Calculations on an O atom (bonded to 2 In and 2 Zn; 3.26 Å from the defect) at an O vacancy holding two H (charge +2; as one H on metal and a hydroxyl; the missing O was bonded to 2 In, 1 Ga and 1 Zn; nearest metals Ga at 2.0 Å, In at 2.2 Å, Zn at 2.5 Å, In at 2.5 Å and Zn at 3.2 Å) in amorphous InGaZnO4 with DFT (r2SCAN) (remark: not checked against measurements; a learned potential made the glass; without the cell's charged background, about 0.2 eV higher per unit of positive charge; with the core hole its sign may differ) yield an initial-state chemical shift of the O 1s binding energy from its mean in the defect-free film of 0.15 eV and an initial-state O 1s core-level shift (CLS) from the same atom's binding energy in the pristine structure of 0.22 eV. Calculations on the band of the bend of OH bonded to Si (mixed with the antisymmetric Si-O stretch of O bonded to two Si; the 2nd highest in wavenumber of 3 such; one mode per cell) at the reacting site before the step O-H* + O-SiMe2(NMe2)* → (O)2SiMe2* + HNMe2 (earlier: SiMe2(NMe2)2 binds at O-H and loses NMe2 as HNMe2) on amorphous SiO2 with 4.1 OH per nm² (1.5 nm² cell) with rev-vdW-DF2 (remark: not checked against measurements; one small patch, and a learned potential made the glass) yield an IR intensity per cell with the field normal to the surface of 52 km/mol.